DFT results

We ran PET-OMat-S (machine-learned potential) on Pb3Ge5 (Amm2) (+2.25% biaxial strain in the (010) plane, other dimensions held) (remark: doubtful: it relaxed to a cell whose proportions differ from the given one's by over 8%) and found that its lowest optical phonon at the zone centre (negative if imaginary) is 20.98 cm⁻¹.
We ran PBEsol on orthorhombic Li3PSe4 (Pmn21) (P = 6 GPa) and found that its lowest optical phonon at the zone centre (negative if imaginary) is -29.55 cm⁻¹, its mean electronic relative permittivity is 6.472 and its long-wavelength refractive index (mean over directions) is 2.544.
When GaAl3P3Sb (Cm) is calculated with r²SCAN, the lowest optical phonon at the zone centre (negative if imaginary) is 66.70 cm⁻¹.
When cubic PdAg7 (Fm-3m) is calculated with PBEsol, the lowest optical phonon at the zone centre (negative if imaginary) is 80.16 cm⁻¹.
We ran r²SCAN on trigonal NaRhS2 (P-3m1) (uniaxial strain ∥ [11-20]: +2%) and found that its lowest optical phonon at the zone centre (negative if imaginary) is 129.0 cm⁻¹, its mean electronic relative permittivity is 9.645 and its long-wavelength refractive index (mean over directions) is 3.106.
We ran PBEsol on tetragonal Sc4Mo4Sn3Ge (I4mm) (fixed Sc4Nb4Sn3Ge cell) and found that its lowest optical phonon at the zone centre (negative if imaginary) is -79.46 cm⁻¹.
When tetragonal PtAu2Cu4 (I4/mmm) is calculated with EAM (force field) (remark: doubtful: it relaxed to a cell whose proportions differ from the given one's by over 8%), the lowest optical phonon at the zone centre (negative if imaginary) is -70.03 cm⁻¹.
We ran PBEsol on rhombohedral GaB4N4P (R3m) and found that its lowest optical phonon at the zone centre (negative if imaginary) is 132.4 cm⁻¹.
We ran PET-OMat-S (machine-learned potential) on Ba2SnTe3 (P-3m1) and found that its lowest optical phonon at the zone centre (negative if imaginary) is 32.30 cm⁻¹.
When tetragonal PbInN (P4/nmm) is calculated with r²SCAN, the lowest optical phonon at the zone centre (negative if imaginary) is -203.3 cm⁻¹.
We ran r²SCAN on cristobalite-type PNO (I212121) (+2% (010) biaxial strain, out-of-plane dimension fixed) and found that its lowest optical phonon at the zone centre (negative if imaginary) is 212.4 cm⁻¹.
We ran PBEsol on orthorhombic MnFe2 (Cmcm) (+2.4% biaxial strain parallel to (100)) and found that its lowest optical phonon at the zone centre (negative if imaginary) is 160.8 cm⁻¹.
When rhombohedral Sn5S2Se2Te (R3m) (+1.2% biaxial strain parallel to (10-10)) is calculated with r²SCAN, the lowest optical phonon at the zone centre (negative if imaginary) is 27.92 cm⁻¹.
When hexagonal Hf2SiO (P63/mmc) (+1.5% biaxial strain parallel to (0001)) is calculated with SG4, the lowest optical phonon at the zone centre (negative if imaginary) is 61.19 cm⁻¹.
We ran HSE06 on tetragonal CaYPt2 (P4/mmm) and found that its lowest optical phonon at the zone centre (negative if imaginary) is 70.18 cm⁻¹.
We ran PBEsol on half-Heusler LiAlSi and found that its lowest optical phonon at the zone centre (negative if imaginary) is 348.1 cm⁻¹.
When rhombohedral In7P6Sb (R3m) (+4.5% shear, axes [1-100] and [11-20]) is calculated with PET-OMAD-S (machine-learned potential), the lowest optical phonon at the zone centre (negative if imaginary) is 25.08 cm⁻¹.
When orthorhombic CaPtPb2O6 (Cmmm) (P = 5 GPa) is calculated with PET-OMat-S (machine-learned potential), the lowest optical phonon at the zone centre (negative if imaginary) is 71.56 cm⁻¹.
When Cu3Au-type ZnPt3 (fixed CoPt3 cell) is calculated with r²SCAN, the lowest optical phonon at the zone centre (negative if imaginary) is 113.1 cm⁻¹.
We ran SevenNet-0 (machine-learned potential) on tetragonal Hf4PtCu (P4/mmm) and found that its lowest optical phonon at the zone centre (negative if imaginary) is 49.80 cm⁻¹.
When trigonal Pt7Ni2 (P-31m) (+1.6% biaxial strain parallel to (11-20)) is calculated with PBEsol, the lowest optical phonon at the zone centre (negative if imaginary) is 60.95 cm⁻¹.
We ran optB88-vdW on hexagonal SrLiBi (P-6m2) and found that its lowest optical phonon at the zone centre (negative if imaginary) is 75.00 cm⁻¹.
We ran PBEsol on Mg2CdZnS4 (Amm2) and found that its lowest optical phonon at the zone centre (negative if imaginary) is 48.03 cm⁻¹, its mean electronic relative permittivity is 5.079, its mean lattice thermal conductivity at 300 K is 9.044 W/(m K), its mean lattice thermal conductivity at 300 K with a single isotope of each element is 9.326 W/(m K) and its long-wavelength refractive index (mean over directions) is 2.254.
When RbTlI2 (R3m) is calculated with PET-MAD-S 1.6 (machine-learned potential), the lowest optical phonon at the zone centre (negative if imaginary) is 36.76 cm⁻¹.
We ran PET-OMat-S (machine-learned potential) on Cs4Cu3Ag (Pmm2) (+1% biaxial strain in the (001) plane) and found that its lowest optical phonon at the zone centre (negative if imaginary) is 19.38 cm⁻¹.
We ran r²SCAN on ZnCrF6 (R-3) (-2.4% uniaxial strain along [0001]) and found that its lowest optical phonon at the zone centre (negative if imaginary) is 124.5 cm⁻¹.
We ran PBEsol on rhombohedral PbCrF6 (R-3) (fixed PbMoF6 cell) and found that its lowest optical phonon at the zone centre (negative if imaginary) is 35.34 cm⁻¹.
We ran PET-MAD-S 1.6 (machine-learned potential) on tetragonal ZrIn3 (I4/mmm) (+2.4% (001) biaxial strain, out-of-plane dimension fixed) and found that its lowest optical phonon at the zone centre (negative if imaginary) is 79.31 cm⁻¹.
We ran r²SCAN on rhombohedral CdSnS2 (R-3m) and found that its lowest optical phonon at the zone centre (negative if imaginary) is 41.21 cm⁻¹.
We ran vdW-DF3-opt2 on KNa2VO4 (I-42m) (at 7.5 GPa) and found that its lowest optical phonon at the zone centre (negative if imaginary) is 142.9 cm⁻¹.
When trigonal Cu3O (P-31m) (P = 12 GPa) is calculated with HSE06, the lowest optical phonon at the zone centre (negative if imaginary) is 107.6 cm⁻¹.
When VWB2 (Amm2) (at 10 GPa) is calculated with HSE06, the lowest optical phonon at the zone centre (negative if imaginary) is 230.6 cm⁻¹.